formula, space group, system, experimental value, method, remark, result
W18O49, P2/m, -, -, r²SCAN+SOC, -, calculated energy band gap 0.00 eV
CS2, Pbcn, -, -, DD-RSH-CAM, -, calculated minimum vertical band gap 5.296 eV
C18H10O2, P21/c, -, -, r²SCAN+D4, -, calculated minimum vertical band gap 2.987 eV
ordered Ga0.8Al0.2Sb, Cm, uniaxial strain ∥ [0001]: +0.75%, "Ga0.8Al0.2Sb (alloy, F-43m): band gap = 0.94 eV (300 K, cast ingot, p-type 8.6e17 to 2.8e18 cm-3, optical)", TPSS, -, calculated minimum vertical band gap 0.217 eV
Lu3ZnN, P4/mmm, -, -, WC, -, density of states within about 0.2 eV of the Fermi energy 0.908 states/eV per atom
Sc2BiSe, Pmmn, -, -, vdW-DF3-opt1, -, density of states within about 0.2 eV of the Fermi energy 0.511 states/eV per atom
MgCr5Se8, F-43m, -, -, DFT-PBEsol, -, formation energy -0.52 eV per atom
Sr2Au3Ag4, Fmmm, -, -, HSE12, -, density of states within about 0.2 eV of the Fermi energy 0.261 states/eV per atom
Cd3Mg3S2Se4, P3m1, uniaxial strain ∥ [11-20]: -1%, -, DFT-r2SCAN, -, volume per atom 26.3 Å³/atom
NiSeO, P213, -, -, DFT-PBEsol, -, formation energy -0.44 eV per atom
Sc4Bi3Se, Cmmm, -, -, DFT-PBEsol, -, volume per atom 24.6 Å³/atom
Fe6NO, R-3, -, -, DFT-PBEsol, -, bulk modulus B 180 GPa
C18H8N4O2, C2/m, uniaxial strain ∥ [100]: -2%, -, DD-PBE0, -, calculated energy band gap 3.60 eV
TlInCuCl2Br2, Cmcm, -, -, SG4, -, density of states within about 0.4 eV of the Fermi energy 0.428 states/eV per atom
CrMoMn2Rh12, I4/mmm, -, -, DFT-r2SCAN, -, ρ 11.21 g/cm3; mean NN distance 2.676 Å; unit-cell parameter a 7.624 Å; c-axis length 7.607 Å; mean distance between the molybdenum site and the 12 closest atoms 2.685 Å
SiP4Se7, P-3m1, -, -, rVV10, without LO-TO splitting, maximum zone-center phonon frequency (no LO-TO splitting) 326 cm⁻¹
MnAlO3, R-3, -, -, DFT-r2SCAN, not the ground state, density of states within about 0.2 eV of the Fermi energy 0.556 states/eV per atom; spin polarisation in the vicinity of the Fermi level 100 %; maximum local spin moment 3.803 μ_B
C20H16Br4FeS8Se8, P-1, "(010) in-plane biaxial strain of -2.4%, no out-of-plane cell relaxation", -, rVV10, doubtful: the cell isn't fully relaxed, "density of states within about 0.4 eV of the Fermi energy 0.122 states/eV per atom; spin polarisation in the vicinity of the Fermi level -41.45 %; maximum local spin moment 3.570 μ_B; E_strained − E_unstrained 2.603 meV atom⁻¹; average in-plane normal stress (+ tensile, − compressive) -1.237 GPa"
Nd2MnIr4As3, P-4m2, -, -, PBEsol+SOC, -, total magnetic moment per atom 0.86 μB/atom
ScPt5In2, I4/mmm, -, -, DFT (LDA), -, density of states within about 0.2 eV of the Fermi energy 0.284 states/eV per atom
MoPtTi, Cmmm, -, -, DFT-r2SCAN, -, density of states within about 0.2 eV of the Fermi energy 0.852 states/eV per atom
BeCd3Te3S, R3m, -, -, HISS+SOC, -, calculated minimum vertical band gap 1.897 eV; harmonic mean of the directional hole effective masses 0.371 m₀
B20 PtAl, P213, "uniaxially strained by -2.4% along [001], zero transverse strain", -, PBEsol+SOC, -, density of states within about 0.2 eV of the Fermi energy 0.189 states/eV per atom; E_strained − E_unstrained 8.781 meV atom⁻¹; uniaxial stress σ (positive in tension) -8.440 GPa
ordered HgSe0.5Te0.5, Cm, -, -, DFT-PBEsol, -, volume per atom 31.7 Å³/atom
Mg6S5Se, C222, -, -, DFT-r2SCAN, -, ρ 2.292 g/cm3; mean NN distance 2.463 Å; unit-cell parameter a 5.712 Å; lattice constant b 17.11 Å; c-axis length 5.710 Å; mean distance between the magnesium site and the 4 closest atoms 2.472 Å
Al7PSb6, I-4m2, -, -, DFT-r2SCAN, -, harmonic mean of the directional hole effective masses 0.224 m₀; G_H 34.30 GPa; modulus of elasticity (Hill average) 86.26 GPa; elastic constant C11 111.5 GPa; elastic constant C12 23.77 GPa
Ti4ZnRh, P4/nmm, uniaxial strain ∥ [110]: -0.75%, -, DFT-PBEsol, -, volume per atom 15.2 Å³/atom
TaVAl6, Cmmm, -2% biaxial strain in the (010) plane, -, PET-OMat-S (machine-learned potential), -, "E_strained − E_unstrained 12.32 meV atom⁻¹; average in-plane normal stress (+ tensile, − compressive) -6.700 GPa"
Mn2Fe3Pt3, R3m, pressurized to 3 GPa, -, DFT-PBEsol, "doubtful: the run may have ended in a false, metastable or unconverged electronic or spin state", density of states within about 0.4 eV of the Fermi energy 1.051 states/eV per atom; maximum local spin moment 3.202 μ_B
C4H12Br4FeAs, F-43m, -, -, DFT-r2SCAN, -, calculated energy band gap 1.88 eV
VPt7, Fm-3m, -, -, DFT-r2SCAN, -, volume per atom 15.2 Å³/atom
COS, R3m, pressurized to 1 GPa, -, rVV10, -, volume per atom 18.5 Å³/atom